W at the bcc Mo Σ9 (114)[1-10] symmetric tilt GB, solute concentration at the boundary of 1 atom/0.84 nm² | GGA-PBEsol (remark: the same calculation in r2SCAN missed its lab check) | E_seg at the most favorable segregation site, relative to a substitutional site in bulk Mo (negative if bound) 0.01 eV